Q: What does Stillinger-Weber (force field) give for rhombohedral zinc mercury telluride (ZnHg3Te4) in R3m (remark: without LO-TO splitting)?
A: The highest-frequency Γ mode without LO–TO splitting is 262 cm-1.

Q: What does DFT (PBEsol) give for Na2PbGeTeSe3 in Cm?
A: The CBM effective mass is 0.38 m_e.

Task: estimate the GAM result for triclinic Ba4Ge2SeS7 in P1 (remark: doubtful).
Answer: orientationally averaged effective hole mass (harmonic average) 0.740 m_e

Q: What does hybrid DFT (HSE06) give for HfRhCo4 in F-43m?
A: The net magnetization is 1.21 μB/atom.

Q: What does RPA@r²SCAN give for tetragonal yttrium scandium aluminum nitride (YScAl2N4) in P4/mmm?
A: The formation energy per atom is -1.35 eV/atom.

Task: estimate the DFT (r2SCAN) result for AgCd2GaSe4 in I-42m.
Answer: formation energy per atom -0.65 eV/atom

Task: estimate the DFT (PBEsol) result for hexagonal strontium platinum antimonide (SrPtSb) in P6_3/mmc.
Answer: formation energy per atom -0.91 eV/atom

Task: estimate the DFT (LDA) result for tetragonal titanium vanadium carbide (TiVC2) in P4/mmm.
Answer: average volume per atom 9.1 A^3/atom